compound; system; theory; remark; result
a-InZnO (In:Zn = 1:3); Zn atom (bonded to 4 O at 1.92 to 2.01 Å), defect-free quenched configuration #1; LAK on r²SCAN geometries; "such values missed their lab check; a learned potential made the glass; the sign means little, as η is near 1"; quadrupole coupling C_Q of ⁶⁷Zn -10.9 MHz
amorphous In-Ga-Zn-O (In:Ga:Zn = 1:1:4); "Zn atom (bonded to 5 O; 2.48 Å from the defect) at interstitial H (charge +1; as a hydroxyl; nearest metals Zn at 2.5 Å, Zn at 2.5 Å, In at 2.6 Å, Zn at 2.7 Å and In at 2.7 Å)"; LAK on r²SCAN geometries; "such values missed their lab check; a learned potential made the glass; includes a lasting rearrangement of the glass"; quadrupole coupling C_Q of ⁶⁷Zn -7.0 MHz
amorphous InGaZnO4; "Zn atom (neighbours O at 1.86, 1.88 and 1.91 Å; nearest metal Zn at 2.74 Å; 2.52 Å from the defect) at an O vacancy (charge +2; the missing O was bonded to 1 In, 1 Ga and 2 Zn; nearest metals Zn at 1.9 Å, Ga at 2.1 Å, Zn at 2.5 Å, In at 3.0 Å and Ga at 3.1 Å)"; DFT (r2SCAN); "such values missed their lab check; a learned potential made the glass"; "quadrupole coupling C_Q of ⁶⁷Zn 55.6 MHz; field-gradient asymmetry η 0.29"
amorphous In-Ga-Zn-O (In:Ga:Zn = 10:1:1); Zn atom (bonded to 5 O at 1.91 to 2.43 Å), defect-free quenched configuration #2; HSE06 on r²SCAN geometries; "such values missed their lab check; a learned potential made the glass; the sign means little, as η is near 1"; quadrupole coupling C_Q of ⁶⁷Zn 20.8 MHz
amorphous In-Ga-Zn oxide (In:Ga:Zn = 1:1:2); "Zn atom (bonded to 4 O; 3.59 Å from the defect) at interstitial H (charge +1; as a hydroxyl; nearest metals Zn at 2.3 Å, Zn at 2.5 Å, Ga at 2.5 Å, In at 2.9 Å and Ga at 3.0 Å)"; DFT (r2SCAN); "such values missed their lab check; a learned potential made the glass; the sign means little, as η is near 1"; "quadrupole coupling C_Q of ⁶⁷Zn -23.0 MHz; field-gradient asymmetry η 0.99"
amorphous In-Ga-Zn-O (In:Ga:Zn = 4:2:3); Zn atom (bonded to 4 O at 1.89 to 2.12 Å), defect-free quenched configuration #3; HSE06 on r²SCAN geometries; "such values missed their lab check; a learned potential made the glass"; quadrupole coupling C_Q of ⁶⁷Zn -28.0 MHz
amorphous In-Ga-Zn-O (In:Ga:Zn = 2:1:2); "Zn atom (bonded to 4 O; 3.98 Å from the defect) at an O vacancy holding one H (charge +1; as H on metal; the missing O was bonded to 1 In, 1 Ga and 1 Zn; nearest metals Ga at 1.6 Å, Zn at 2.0 Å, In at 2.4 Å, Zn at 3.5 Å and Zn at 3.7 Å)"; LAK on r²SCAN geometries; "such values missed their lab check; a learned potential made the glass"; quadrupole coupling C_Q of ⁶⁷Zn -22.3 MHz
amorphous Ga-Zn oxide (Ga:Zn = 1:5); Zn atom (bonded to 4 O at 1.95 to 2.08 Å), defect-free, quenched sample 2; HSE06 on r²SCAN geometries; "such values missed their lab check; a learned potential made the glass"; quadrupole coupling C_Q of ⁶⁷Zn 21.5 MHz